## karrooite (MgTi2O5) (Cmcm)
r²SCAN results
heat capacity per unit mass at constant volume and 298 K: 0.728 J/(g K)

## Br<sub>5</sub>CoCs<sub>3</sub> (No. 140)
r2SCAN+U+rVV10 results
heat capacity per unit mass at constant volume and 298 K: 0.256 J/(g K)

## Ga<sub>2</sub>SeSi (No. 122)
r²SCAN results
heat capacity per unit mass at constant volume and 298 K: 0.368 J/(g K)

## Cl<sub>7</sub>Mo<sub>2</sub>O<sub>2</sub>Tl (No. 59)
r2SCAN+U+rVV10 results
heat capacity per unit mass at constant volume and 298 K: 0.393 J/(g K)

## alpha-Zn3P2 (P42/nmc)
r²SCAN results
heat capacity per unit mass at constant volume and 298 K: 0.444 J/(g K)

## rock-salt rubidium hydride
r2SCAN+rVV10 results
heat capacity per unit mass at constant volume and 298 K: 0.442 J/(g K)

## B<sub>2</sub>F<sub>2</sub>O<sub>3</sub>Sn (No. 157)
r2SCAN+rVV10 results
heat capacity per unit mass at constant volume and 298 K: 0.531 J/(g K)

## BaLaBiNiO6 (P1)
r2SCAN+U results
heat capacity per unit mass at constant volume and 298 K: 0.328 J/(g K)

## trichromium tetroxide (No. 141)
r2SCAN+U results
heat capacity per unit mass at constant volume and 298 K: 0.585 J/(g K)

## OSb<sub>2</sub>Se<sub>2</sub> (No. 12)
r2SCAN+rVV10 results
heat capacity per unit mass at constant volume and 298 K: 0.273 J/(g K)

## BiLaO<sub>4</sub> (No. 14)
r²SCAN results
heat capacity per unit mass at constant volume and 298 K: 0.298 J/(g K)

## N<sub>7</sub>ScSi<sub>4</sub>Sr (No. 186)
r²SCAN results
heat capacity per unit mass at constant volume and 298 K: 0.577 J/(g K)

## HfSrTe<sub>3</sub> (No. 12)
r2SCAN+rVV10 results
heat capacity per unit mass at constant volume and 298 K: 0.188 J/(g K)

## copper trifluoride (No. 204)
r²SCAN results
heat capacity per unit mass at constant volume and 298 K: 0.677 J/(g K)

## La<sub>2</sub>Ni<sub>2</sub>O<sub>5</sub> (No. 84)
r2SCAN+U results
heat capacity per unit mass at constant volume and 298 K: 0.376 J/(g K)

## Pb2(BO3)Br (P321)
r²SCAN results
heat capacity per unit mass at constant volume and 298 K: 0.241 J/(g K)